Computed values

reduced-density amorphous InGaZnO4 (ρ = 5.53 g cm⁻³), O atom (bonded to 1 In, 1 Ga and 1 Zn; 3.16 Å from the defect) at interstitial H (charge -1; as H on metal; nearest metals Zn at 1.7 Å, In at 1.9 Å, Ga at 3.1 Å, Ga at 3.4 Å and Zn at 3.4 Å)
functional: r2SCAN
remark: not checked against measurements; a learned potential made the glass; usually not the lowest form at this charge; without the cell's charged background, about 0.2 eV higher per unit of positive charge; with the core hole its sign may differ
ΔEB(O 1s, initial state) with respect to the pristine-film O average: -0.14 eV
O 1s binding energy shift in the initial-state approximation, relative to the same atom without the defect: -0.06 eV